ωB97M-V//r²SCAN+rVV10 gives the reaction O-H* + MoO2Br2 → O-MoOBr2(OH)* on a-Ta₂O₅ (4.7 OH/nm²) (lateral cell area: 1.27 nm²) (remark: r2SCAN+rVV10 missed its lab check on barriers; a higher saddle may lie on the way; one patch of a glass that a learned potential made; other bonds change too; the slab has a lower form) a transition-state energy relative to the separated reactants of -1.07 eV. rev-vdW-DF2//r²SCAN+rVV10 predicts that the reaction RuO4 → RuO4* (in which the surface's Si-N bond parts) at a full inhibitor layer of 1,2,4-triazole (bound by triazole + NH2* → C2H2N3* + NH3; 3.4 per nm²), less one molecule per cell, on a-Si₃N₄ with 4.3 NH₂/nm² and 4.3 NH/nm² (lateral cell area: 1.16 nm²) (remark: not checked against measurements; from a constrained structure, not a true saddle; its edge-sharing tetrahedra may be unusually reactive; one patch of a glass that a learned potential made; the slab has a lower form) has a transition-state energy relative to the separated reactants of 2.93 eV, an activation barrier from the adsorbed state of 3.45 eV and a shift of the transition-state energy by the inhibitor, inhibited less uninhibited surface, each at its best site of 2.60 eV. optB88-vdW//r²SCAN+rVV10 gives the reaction Ta(NtBu)(NMe2)3 → Ta(NtBu)(NMe2)2* + NMe2* (Ta(NtBu)(NMe2)3 = (tert-butylimido)tris(dimethylamido)tantalum) at a full inhibitor layer of butanethiol (bound by BuSH → C4H9* + S* + ½ H2; 2.7 per nm²) on W(110) (clean surface) (lateral cell area: 1.48 nm²) (remark: not checked against measurements; the inhibitors move aside, over an unknown barrier) a transition-state energy relative to the separated reactants of -0.12 eV, an activation barrier from the adsorbed state of 1.04 eV, a shift of the transition-state energy by the inhibitor, inhibited less uninhibited surface, each at its best site of 3.59 eV and a reaction energy to the adsorbed products, relative to the separated reactants of -0.90 eV. r²SCAN on r²SCAN+rVV10 geometries gives the reaction Si-O + H2 → Si-H + H-O of one molecule with one Si-O bond in amorphous fluorinated silicon oxide (SiOF) with 7 at.% fluorine (simulation cell Si₃₆F₈O₆₈) (for one 1.62 Å bond between the attacked Si (bound to 1 F, 3 O) and the leaving O (bound to 2 Si, bond angle 122°), selected for a low-energy transition state) (remark: barely checked against measurements; the glass is a bond-switching model; probably about 0.2 eV too low, to judge by coupled cluster on molecules) a transition state energy E_TS (referenced to the free gas and pristine glass) of 2.35 eV and a barrier height from the molecule's lowest-energy configuration adjacent to the bond of 2.33 eV. PBE0-D3(BJ) on r²SCAN+rVV10 geometries predicts that the reaction Mg-O + H2O → Mg-OH + H-O of one molecule with one Mg-O bond in glassy CaMgSi₂O₆ (at one 1.91 Å bond picked as typical, with the attacked Mg bonded to 4 O, and the leaving O to 1 Si, 1 Mg and 1 Ca at angles of 98° and 142° to the bond) (remark: barely checked against measurements; a learned potential made the glass; other bonds change too; probably about 0.2 eV too low, to judge by coupled cluster on molecules; the search is unsure in glasses with a metal; the attacked bond doesn't fully break) has a transition state energy E_TS (referenced to the free gas and pristine glass) of 1.13 eV. optB88-vdW//r²SCAN+rVV10 predicts that the reaction O-H* + CoCp2 → O-Co(C5H5)* + CpH (CoCp2 = bis(cyclopentadienyl)cobalt) at a full inhibitor layer of acetic acid (bound by AcOH + OH* → C2H3O2* + H2O; 3.4 per nm²), less one molecule per cell, on a-SiO₂ (4.1 OH/nm²) (lateral cell area: 1.45 nm²) (remark: not checked against measurements; one patch of a glass that a learned potential made; the slab has a lower form) has a transition-state energy relative to the separated reactants of 0.69 eV, an activation barrier from the adsorbed state of 1.53 eV, a shift of the transition-state energy by the inhibitor, inhibited less uninhibited surface, each at its best site of 0.95 eV and a reaction energy to the adsorbed products, relative to the separated reactants of -0.29 eV. r²SCAN+rVV10 gives the reaction O-H* + Ru(tmm)(CO)3 → O-Ru(CO)3(tmm·H)* (Ru(tmm)(CO)3 = tricarbonyl(trimethylenemethane)ruthenium) at a full inhibitor layer of acetylacetone (enol) (bound by Hacac + OH* → C5H7O2* + H2O; 3.3 per nm²) on a-HfO₂ (6.7 OH/nm²) (lateral cell area: 1.19 nm²) (remark: not checked against measurements; a higher saddle may lie on the way; a surface atom is drawn up, over an unknown barrier; an unconfirmed saddle; one patch of a glass that a learned potential made) a transition-state energy relative to the separated reactants of 2.50 eV, an activation barrier from the adsorbed state of 3.05 eV and a shift of the transition-state energy by the inhibitor, inhibited less uninhibited surface, each at its best site of 2.21 eV. rev-vdW-DF2//r²SCAN+rVV10 gives the reaction Ru(tmm)(CO)3 → Ru(CO)3* + tmm* (Ru(tmm)(CO)3 = tricarbonyl(trimethylenemethane)ruthenium) at a full inhibitor layer of butanethiol (bound by BuSH → C4H9S* + ½ H2; 6.1 per nm²) on Cu(111) (clean surface) (lateral cell area: 1.48 nm²) (remark: not checked against measurements; a surface atom is drawn up, over an unknown barrier; from a constrained structure, not a true saddle; its electronic state is in doubt) a transition-state energy relative to the separated reactants of 4.50 eV, an activation barrier from the adsorbed state of 4.77 eV and a shift of the transition-state energy by the inhibitor, inhibited less uninhibited surface, each at its best site of 4.50 eV. r²SCAN on r²SCAN+rVV10 geometries gives the reaction Ti-O + H2O → Ti-OH + H-O of one molecule with one Ti-O bond in glassy SrTiO₃ (attack on the Ti of one TiO5 unit, at a 1.96 Å bond selected for a low-lying product, leaving O shared by 2 Ti and 1 Sr at 103° and 121° to that bond) (remark: barely checked against measurements; a learned potential made the glass; other bonds change too; probably about 0.2 eV too low, to judge by coupled cluster on molecules; the search is unsure in glasses with a metal; the attacked bond doesn't fully break) a transition state energy E_TS (referenced to the free gas and pristine glass) of 0.67 eV and a barrier height from the molecule's lowest-energy configuration adjacent to the bond of 0.45 eV. r²SCAN+rVV10 gives the reaction MoCp2H2 → MoH2(C5H5)* + C5H5* (MoCp2H2 = bis(cyclopentadienyl)dihydridomolybdenum) at a full inhibitor layer of acetylacetone (enol) (bound by Hacac → C5H7O2* + ½ H2; 3.4 per nm²), less one molecule per cell, on pristine TiN(100) (lateral cell area: 1.78 nm²) (remark: not checked against measurements; a structure isn't fully relaxed; from a constrained structure, not a true saddle; its electronic state is in doubt) a transition-state energy relative to the separated reactants of 3.32 eV, an activation barrier from the adsorbed state of 3.85 eV and a shift of the transition-state energy by the inhibitor, inhibited less uninhibited surface, each at its best site of 5.39 eV. r²SCAN+rVV10 predicts that the reaction [C6H6N]* + AlMe2(OiPr) → Me* + [C6H6N]AlMe(OiPr) (AlMe2(OiPr) = isopropoxodimethylaluminium) at a full inhibitor layer of aniline (bound by aniline + OH* → C6H6N* + H2O; 4.5 per nm²) on a-Al₂O₃ (7.2 OH/nm²) (lateral cell area: 1.11 nm²) (remark: not checked against measurements; a higher saddle may lie on the way; an unconfirmed saddle; one patch of a glass that a learned potential made; the slab has a lower form) has a transition-state energy relative to the separated reactants of 2.22 eV and an activation barrier from the adsorbed state of 2.75 eV. HSE06-D3(BJ)//r²SCAN+rVV10 gives the reaction O-[C3H9Si]* + HfCl4 → O-HfCl3* + [C3H9Si]Cl at a full inhibitor layer of (dimethylamino)trimethylsilane (bound by SiMe3(NMe2) + H* → SiC3H9* + C2H7N; 2.8 per nm²), less one molecule per cell, on Cu₂O(100) with 5.6×10¹⁴ cm⁻² bridging OH (copper native oxide model) (lateral cell area: 1.43 nm²) (remark: not checked against measurements) a transition-state energy relative to the separated reactants of 0.58 eV, an activation barrier from the adsorbed state of 2.29 eV, a reaction energy to the adsorbed products, relative to the separated reactants of -0.44 eV and a reaction energy including product desorption, relative to the separated reactants of -0.04 eV.